| Formula | Symmetry | Case | Functional | Remark | Highest Γ-point phonon frequency [cm⁻¹] |
|---|---|---|---|---|---|
| Ba5Ta4O15 | P-3m1 | +1% biaxial strain in the (0001) plane | PBEsol | without LO-TO splitting | 842 |